Simulation summary

Calculations on BeKAsO4 [I-4] with r2SCAN shifted to the HSE06 gap yield a direct absorption edge (α = 1 μm⁻¹) of 6.98 eV, a computed absorption edge offset above Eg of 0.52 eV, a direct absorption edge (α = 10 μm⁻¹) of 7.48 eV, a direct absorption coefficient at 589 nm of 0.00 per μm and a theoretical maximum power conversion efficiency of a 0.5 μm thick solar cell from direct absorption of 0.0 %.
With r2SCAN+rVV10 shifted to the HSE06 gap, we obtain for SnPbCa2Cl8 [P2/m] a direct absorption edge (α = 1 μm⁻¹) of 4.29 eV, a computed absorption edge offset above Eg of 0.27 eV, a direct absorption edge (α = 10 μm⁻¹) of 4.67 eV, a direct absorption coefficient at 589 nm of 0.00 per μm and a theoretical maximum power conversion efficiency of a 0.5 μm thick solar cell from direct absorption of 0.0 %.